Simulation summary

crystal & case & functional & remark & result \\
\hline
InAs (F-43m) at a substitutional Hg doping level of 5.6×10²⁰ cm⁻³ (In-site dopant fraction x = 3.12%) & periodically repeated neutral impurity, at the pure host's r2SCAN+rVV10 lattice constants, SOC not included & TASK on r2SCAN geometries & not checked against measurements & Fermi level below the valence band edge (undoped host with as many holes in jellium) 0.187 eV \\
AlAs (F-43m) with Mg on 3.12% of the Al sites (6.8×10²⁰ cm⁻³) & periodic array of neutral dopants, at the undoped r2SCAN lattice, no spin-orbit coupling & r2SCAN & not checked against measurements & Fermi level below the valence band edge (undoped host with as many holes in rigid bands) 0.144 eV; density of states at the Fermi level (undoped host with as many holes in rigid bands) 7e+21 per eV per cm³ \\
CdTe (F-43m) at a substitutional Na doping level of 9.0×10²⁰ cm⁻³ (Cd-site dopant fraction x = 6.25%) & periodically repeated neutral impurity, at the pure host's r2SCAN+rVV10 lattice constants, SOC not included & HSE06 on r2SCAN geometries & not checked against measurements & Fermi level below the valence band edge (undoped host with as many holes in rigid bands) 0.206 eV; density of states at the Fermi level (undoped host with as many holes in rigid bands) 6.9e+21 per eV per cm³ \\
ZnSe (F-43m) at a substitutional As doping level of 6.9×10²⁰ cm⁻³ (Se-site dopant fraction x = 3.12%) & periodic dopants in the neutral charge state, lattice vectors of the r2SCAN-relaxed undoped host, spin-orbit effects omitted & r2SCAN & not checked against measurements & Fermi level below the valence band edge (undoped host with as many holes in jellium) 0.143 eV \\
BAs (F-43m) with a substitutional germanium concentration of 2.3×10²¹ cm⁻³ (6.25% of the arsenic sublattice) & periodic dopants in the neutral charge state, lattice vectors of the r2SCAN-relaxed undoped host, spin-orbit effects omitted & HSE06 on r2SCAN geometries & not checked against measurements & Fermi level below the valence band edge (undoped host with as many holes in jellium) 0.612 eV \\
GaSb (F-43m) with Cd on 6.25% of the Ga sites (1.1×10²¹ cm⁻³) & periodic array of neutral dopants, at the undoped r2SCAN+rVV10 lattice, no spin-orbit coupling & LAK on r2SCAN geometries & not checked against measurements & Fermi level below the valence band edge (undoped host with as many holes in rigid bands) 0.388 eV; density of states at the Fermi level (undoped host with as many holes in rigid bands) 4.7e+21 per eV per cm³ \\
BAs (F-43m) at a substitutional Zn doping level of 5.7×10²⁰ cm⁻³ (B-site dopant fraction x = 1.56%) & periodic dopants in the neutral charge state, lattice vectors of the r2SCAN-relaxed undoped host, spin-orbit effects omitted & LAK on r2SCAN geometries & not checked against measurements & Fermi level below the valence band edge (undoped host with as many holes in jellium) 0.249 eV \\